Task: estimate the the Bethe-Salpeter equation (on r²SCAN's bands, from HSE06's gap) result for MgGaAlS4 (I-4) (gap: HSE06).
Answer: first bright exciton energy (based on the HSE06 gap) 3.90 eV